Calculated properties

Nb (Fddd), +1.5% biaxial strain in the (010) plane by PET-OMAD-S (machine-learned potential) → energy relative to the unstrained cell 3.955 meV/atom, mean in-plane stress, positive in tension 2.262 GPa
chalcopyrite copper gallium diselenide (I-42d) by PET-OMAD-S (machine-learned potential) → elastic constant C44 38.17 GPa, Poisson's ratio (Hill average) 0.320, longitudinal speed of sound in a polycrystal 4.287 km/s, transverse speed of sound in a polycrystal 2.204 km/s, elastic Debye temperature 264.3 K [observed: Debye temperature 275 K (chalcopyrite)]
VO2 (P63/mmc) by HSE06+D3(BJ) → largest spin moment on one atom 0.822 μB
HfZrCSe (P63mc), on the lattice of HfZrCS by r2SCAN meta-GGA → resistivity from phonons at 300 K (in the basal plane) 11.35 μΩ cm, resistivity from phonons at 300 K (along c) 20.53 μΩ cm, electron-phonon coupling constant λ 0.123, electrons' mean free path at 300 K 26.88 nm
TiSnTe4 (I-4) by PET-OMAD-S (machine-learned potential) → energy of formation -0.18 eV per atom
Y3Pd2Zn (P4/mmm) by r²SCAN+SOC → volume 21.7 Å³ per atom
BaSr2CaSe4 (P2/m) by mBEEF → hole mass (harmonic mean over directions) 0.539 m_e
Ta2VCo2Ru (C2/m) by DFT (PBEsol) → bulk modulus 265 GPa